Q: What does HSE06 hybrid DFT give for a substitutional carbon impurity at the nitrogen site paired with a substitutional carbon impurity at the boron site in hexagonal BN (at the measured lattice, charge +1, spin 1/2, about C2v symmetry, nucleus: B with 3 N at 1.43 to 1.51 Å, 2.85 Å from the atom with the most spin, mean of 2 alike)?
A: The quadrupole coupling eQVzz/h of ¹¹B is 3.58 MHz, the field-gradient asymmetry η is 0.38, the net spin on the atom (in its Voronoi cell) is 0.005 electrons and the net p spin on the atom (in its PAW sphere) is 0.003 electrons.